Calculated properties

compound & symmetry & system & method & volume [Å³/atom] \\
\hline
LaLuO3 & P3m1 & -1.6% uniaxial strain along [0001] & SevenNet-l3i5+D3(BJ) (machine-learned potential) & 14.3 \\